Calculated properties

PET-OMAD-S (machine-learned potential) run on TaRh [P4/nmm] finished: ΔHf = -0.41 eV atom⁻¹
AM05 run on NaAlSnTe4 [I-4] finished: orientationally averaged effective hole mass (harmonic average) = 1.171 m₀
DFT-r2SCAN run on Sr3Ca3CoCu2Al3 [Cm], at a pressure of 2 GPa (remark: without LO-TO splitting) finished: highest optical phonon frequency at Γ = 316 cm-1
GLLB-SC run on K3GeSe3 [C2/m], -3.6% biaxial strain in the (010) plane finished: computed bandgap = 3.39 eV